Within a mean-field microkinetic model on RPBE//rev-vdW-DF2 (worse than guessing on published processes), thermal ALD of Ru on Ru(10-11) from Ru(cymene)(chd), then O3, then H2 (doses: 10 Pa for 2 s then 100 Pa for 10 s then 100 Pa for 10 s, with 5 s purges, chd: 1,3-cyclohexadiene, cymene: p-cymene) (remark: this model missed its lab check; the model has no sink for the precursor's carbon, so any that stays limits growth; saturation is unsure, as dense layers rebuild the surface; etching; that may be false, as this functional puts deposition too far uphill; etching may be this functional's error) is found to have a net number of Ru atoms deposited per unit area per cycle at 400 °C of -0.47 atoms/nm². Within a mean-field microkinetic model on r2SCAN+rVV10//rev-vdW-DF2 (worse than guessing on published processes), thermal ALD of RuAl on Al-terminated RuAl(100) from [RuCl2(CO)3]2, then Al(CH3)3 (doses: 10 Pa for 2 s then 100 Pa for 10 s, with 5 s purges) (remark: this model missed its lab check; growth from the precursor alone may be false; the model has no sink for the precursor's carbon, so any that stays limits growth; saturation is unsure, as dense layers rebuild the surface; no growth of RuAl, with solid C favoured; that may be false, as this functional puts deposition too far uphill; the co-reactant alone keeps depositing its own metal) is found to have a net number of Ru atoms deposited per unit area per cycle at 400 °C of 0.0051 atoms/nm².